VASP (PBEsol with hybrid band edges) run on SnS, doped with 10^17.7 cm⁻³ Tl, grown at 360 °C with anion share 1 (remark: an upper limit) finished: log10 of the compensating charge concentration in cm⁻³ = 12
r²SCAN+rVV10 run on (001)-oriented ZrSnSe3 surface (space group Pnma, No. 62) finished: E_surf = 0.20 J/m²
DFT (r2SCAN) run on NdPaN2Se (space group P2/m, No. 10) (remark: 4f levels left out) finished: computed E_gap = 1.54 eV
r²SCAN+rVV10 run on CsRh2Sb2 (space group I4/mmm, No. 139) finished: magnetic moment = 0.00 μ_B/atom